DFT results

Formula, Symmetry, Case, Method, Remark, Result
CaNiGa6, P4/mmm, "neutral Ga vacancy (5-fold site), 32-atom cell", r²SCAN, -, mean radial shift ⟨Δr⟩ of the defect's first neighbours (negative if inward) -0.168 Å; greatest distance moved by any host atom 0.231 Å
MoVTe4, P-3m1, "neutral Te vacancy (site 2 of 4), 36-atom cell", r2SCAN+rVV10, -, mean radial shift ⟨Δr⟩ of the defect's first neighbours (negative if inward) 0.479 Å; greatest distance moved by any host atom 1.699 Å
CaCs2Se2, C2/c, "neutral missing calcium atom (v_Ca), 30-site supercell", GGA-PBEsol, -, mean radial shift ⟨Δr⟩ of the defect's first neighbours (negative if inward) 0.224 Å; greatest distance moved by any host atom 0.660 Å
TiZrSi2Se2, P4mm, "neutral silicon on the selenium site (Si_Se) (4-fold site), 24-site supercell", r²SCAN, -, mean radial shift ⟨Δr⟩ of the defect's first neighbours (negative if inward) 0.022 Å; greatest distance moved by any host atom 0.051 Å
La2Zn3GaGe4, P-4m2, "neutral Ga-on-Ge antisite (site 2 of 3), 30-atom cell", r²SCAN, -, mean radial shift ⟨Δr⟩ of the defect's first neighbours (negative if inward) -0.012 Å; greatest distance moved by any host atom 0.057 Å
Mo3Ta, P4/mmm, "neutral missing molybdenum atom (v_Mo) (site 3 of 4), 32-site supercell", r²SCAN, -, mean radial shift ⟨Δr⟩ of the defect's first neighbours (negative if inward) -0.019 Å; greatest distance moved by any host atom 0.041 Å
AlInIr6, P4/mmm, "neutral missing indium atom (v_In), 32-site supercell", r²SCAN, -, mean radial shift ⟨Δr⟩ of the defect's first neighbours (negative if inward) -0.099 Å; greatest distance moved by any host atom 0.130 Å
CsCr5Se8, C2/m, "neutral Cr vacancy (site 3 of 3), 28-atom cell", r²SCAN, -, mean radial shift ⟨Δr⟩ of the defect's first neighbours (negative if inward) 0.091 Å; greatest distance moved by any host atom 0.154 Å
Zn3Rb2S4, Ibam, "neutral missing rubidium atom (v_Rb), 36-site supercell", r²SCAN, doubtful: the result may have an error that comes from the set-up or the analysis, mean radial shift ⟨Δr⟩ of the defect's first neighbours (negative if inward) -0.043 Å
Ga2Au8Mg, P-1, "neutral missing gallium atom (v_Ga), 33-site supercell", r²SCAN, -, mean radial shift ⟨Δr⟩ of the defect's first neighbours (negative if inward) -0.041 Å; greatest distance moved by any host atom 0.176 Å
AlMnAg2S4, I-4, "neutral missing silver atom (v_Ag) (site 2 of 2), 32-site supercell", r²SCAN, -, mean radial shift ⟨Δr⟩ of the defect's first neighbours (negative if inward) -0.070 Å; greatest distance moved by any host atom 0.094 Å
GaPd2Mg, P4/mmm, "neutral missing magnesium atom (v_Mg), 32-site supercell", r²SCAN, -, mean radial shift ⟨Δr⟩ of the defect's first neighbours (negative if inward) -0.049 Å; greatest distance moved by any host atom 0.061 Å
MoSc2O6, P4_2/mnm, "neutral missing scandium atom (v_Sc), 36-site supercell", r²SCAN, -, mean radial shift ⟨Δr⟩ of the defect's first neighbours (negative if inward) 0.133 Å; greatest distance moved by any host atom 0.722 Å
Rh4LaSr2Sb3, P-4m2, "neutral missing strontium atom (v_Sr), 30-site supercell", r²SCAN, -, mean radial shift ⟨Δr⟩ of the defect's first neighbours (negative if inward) -0.039 Å; greatest distance moved by any host atom 0.530 Å
WNbS4, P1, "neutral tungsten on the niobium site (W_Nb), 36-site supercell", r2SCAN+D3(BJ), -, mean radial shift ⟨Δr⟩ of the defect's first neighbours (negative if inward) -0.047 Å; greatest distance moved by any host atom 0.059 Å
Pt9AlSn2, P4/mmm, "neutral Pt vacancy (site 3 of 4), 24-atom cell", r²SCAN, -, mean radial shift ⟨Δr⟩ of the defect's first neighbours (negative if inward) -0.025 Å; greatest distance moved by any host atom 0.047 Å
ScCu8Sn3, P3m1, "neutral Sn-on-Cu antisite (site 2 of 4), 36-atom cell", r²SCAN, -, mean radial shift ⟨Δr⟩ of the defect's first neighbours (negative if inward) 0.098 Å; greatest distance moved by any host atom 0.270 Å
SiGe, Amm2, "neutral Ge vacancy (next to 1 Ge and 3 Si), under +1.5% of biaxial strain in the (10-10) plane, 32-atom cell", GGA-PBEsol, "doubtful: the cell, or its vacuum, may be too small for this result", mean radial shift ⟨Δr⟩ of the defect's first neighbours (negative if inward) 0.451 Å; greatest distance moved by any host atom 0.765 Å
CrInCuS4, Imma, "neutral copper on the chromium site (Cu_Cr), 28-site supercell", GGA-PBEsol, -, mean radial shift ⟨Δr⟩ of the defect's first neighbours (negative if inward) 0.038 Å; greatest distance moved by any host atom 0.081 Å
NiV, P4/nmm, "neutral missing vanadium atom (Va_V), 32-site supercell", r²SCAN, -, mean radial shift ⟨Δr⟩ of the defect's first neighbours (negative if inward) -0.053 Å; greatest distance moved by any host atom 0.136 Å
Ga5PdLa, P4/mmm, "neutral missing palladium atom (v_Pd), 28-site supercell", r²SCAN, -, mean radial shift ⟨Δr⟩ of the defect's first neighbours (negative if inward) -0.159 Å; greatest distance moved by any host atom 0.160 Å
Zn2Ag5Mg, I4/mcm, "neutral missing zinc atom (v_Zn), 32-site supercell", r²SCAN, -, mean radial shift ⟨Δr⟩ of the defect's first neighbours (negative if inward) -0.208 Å; greatest distance moved by any host atom 0.622 Å
LiNaPo, P4/nmm, "neutral missing polonium atom (v_Po), 24-site supercell", r²SCAN, -, mean radial shift ⟨Δr⟩ of the defect's first neighbours (negative if inward) -0.043 Å; greatest distance moved by any host atom 0.224 Å
Ti3VTe6, R-3, "neutral V-on-Ti antisite (6-fold site), 30-atom cell", r²SCAN, -, mean radial shift ⟨Δr⟩ of the defect's first neighbours (negative if inward) -0.005 Å; greatest distance moved by any host atom 0.042 Å
TaW3S4Se4, Pmm2, "neutral Se-on-S antisite (next to 1 Ta and 2 W), 24-atom cell", r2SCAN+D3(BJ), -, mean radial shift ⟨Δr⟩ of the defect's first neighbours (negative if inward) 0.050 Å; greatest distance moved by any host atom 0.069 Å
Ir3MnLa2Si4, P-4m2, "neutral manganese on the lanthanum site (Mn_La), 30-site supercell", r²SCAN, -, mean radial shift ⟨Δr⟩ of the defect's first neighbours (negative if inward) -0.045 Å; greatest distance moved by any host atom 0.128 Å
Pb2Sn8Se5Te5, P1, "neutral Sn-on-Pb antisite (next to 6 Se), 40-atom cell", r²SCAN, -, mean radial shift ⟨Δr⟩ of the defect's first neighbours (negative if inward) -0.032 Å; greatest distance moved by any host atom 0.097 Å
Au4GeP10, R3m, "neutral missing gold atom (v_Au) (4-fold site), 30-site supercell", r²SCAN, -, mean radial shift ⟨Δr⟩ of the defect's first neighbours (negative if inward) -0.133 Å; greatest distance moved by any host atom 0.147 Å
Al8As7Sb, Cm, "neutral missing aluminum atom (v_Al) (site 5 of 8), 32-site supercell", GGA-PBEsol, -, mean radial shift ⟨Δr⟩ of the defect's first neighbours (negative if inward) -0.183 Å; greatest distance moved by any host atom 0.298 Å
Ba2Au, I4/mcm, "neutral Au vacancy, 24-atom cell", r²SCAN, -, mean radial shift ⟨Δr⟩ of the defect's first neighbours (negative if inward) 0.042 Å; greatest distance moved by any host atom 0.096 Å
BaMnAs2O8, C2/m, "neutral O vacancy (site 1 of 3), 36-atom cell", HSE06, not the ground state, mean radial shift ⟨Δr⟩ of the defect's first neighbours (negative if inward) -0.024 Å; greatest distance moved by any host atom 0.316 Å
CoIrZr2, R-3m, "neutral missing iridium atom (v_Ir), 32-site supercell", r²SCAN, -, mean radial shift ⟨Δr⟩ of the defect's first neighbours (negative if inward) -0.075 Å; greatest distance moved by any host atom 0.076 Å